DFT results

Compound, System, Functional, Remark, Total electron-impact ionization cross section at 50 eV [Å²], Total electron-impact ionization cross section at 70 eV [Å²], Total electron-impact ionization cross section at 100 eV [Å²], Total electron-impact ionization cross section at 200 eV [Å²], Total electron-impact ionization cross section at 500 eV [Å²], Total electron-impact ionization cross section at 1000 eV [Å²]
gaseous iPr, name: isopropyl radical, binary-encounter-Bethe (BEB) theory on Hartree-Fock orbitals with an ωB97M-V threshold, not checked against measurements, 7.89, 8.37, 8.12, 6.40, 3.72, 2.25